Simulation summary

formula & space group & method & formation energy from the elements [eV atom⁻¹] \\
\hline
InHg$_2$Er & Fm-3m & DFT (LDA) & -0.46 \\
TiVMnFe5 & P4/mmm & DFT-r2SCAN & -0.07 \\